{"compound": "diindium pentatelluride(II)", "space_group": "C2/c", "system": "free-standing 2D crystal, 3 ML", "method": "r2SCAN+D3(BJ)", "remark": "doubtful: the cells may differ in a second way, such as a distortion that only some of them made, so their differences needn't come from the stated change", "calculated bandgap [eV]": 1.1}
{"compound": "orthorhombic CoFe5Pt4(110) surface", "space_group": "Pmmm", "system": "6.5-Å-thick slab", "method": "vdW-DF2", "magnetic moment per atom [μB per atom]": 1.7}